DFT results

| Formula | Space group | Theory | Calculated density [g/cc] | ΔE vs. competing phases [meV atom⁻¹] | E_coh [eV atom⁻¹] | experiment |
|---|---|---|---|---|---|---|
| LiRaF3 | P63/mmc | r²SCAN+rVV10 | 7.24 | 6 | 4.98 | - |
| beta-Na2S2 | P63/mmc, #194 | r2SCAN | 2.08 | -16 | 3.02 | density = 2.05 g/cm³ (β, Li2O2 type) |